[Meep, on r²SCAN with the gap of HSE06] BaGd2Se4 (Pnma): extinction ratio of the wire grid at 365 nm = 8.4 dB, wire-grid transmission for the passed polarisation at 365 nm = 83 %
[Meep, on r²SCAN] LiTi4N5 (I4/m): extinction ratio of the wire grid at 365 nm = 17.2 dB, wire-grid transmission for the passed polarisation at 365 nm = 72 %
[Meep, on r²SCAN+rVV10 with the gap of HSE06] Cs2HgGeTe4 (I-42m): extinction ratio of the wire grid at 365 nm = 13.1 dB, wire-grid transmission for the passed polarisation at 365 nm = 74 %
[Meep, on PBEsol] Cu2HfGa (P63/mmc), gap: HSE06, wavelength: 365, period: 100, width: 30, height: 150: extinction ratio of the wire grid at 365 nm = 34.9 dB, wire-grid transmission for the passed polarisation at 365 nm = 65 %